First-principles data

We ran HSE06 on r²SCAN+rVV10 geometries on monolayer GeS in the SnS structure (biaxially strained by -2%, homogeneous polarization reversal with the lattice clamped) (remark: not checked against measurements; not at this method's own saddle) and found that its energy barrier for polarization reversal is 518.39 meV per 4-atom cell.
We ran r²SCAN on monolayer GeSe in the SnS structure (at +4% strain along the armchair axis with the other axis held, uniform polarization reversal at fixed lattice) (remark: not checked against measurements) and found that its energy barrier for polarization reversal is 640.30 meV per 4-atom cell.
When a single layer of SnS-type SnS (at +2% strain along the zigzag axis with the other axis held, uniform polarization reversal at fixed lattice) is calculated with GGA-PBEsol (remark: not checked against measurements), the energy barrier for polarization reversal is 0.16 meV per 4-atom cell.
When monolayer SnTe in the SnS structure (biaxially strained by -1%, homogeneous polarization reversal with the lattice clamped) is calculated with r²SCAN+rVV10 (remark: not checked against measurements), the energy barrier for polarization reversal is 5.53 meV per 4-atom cell.
When an SnS-type monolayer of SnSe (at +4% biaxial strain, uniform polarization reversal at fixed lattice) is calculated with HSE06 on r²SCAN+rVV10 geometries (remark: not checked against measurements; not at this method's own saddle), the energy barrier for polarization reversal is 110.21 meV per 4-atom cell.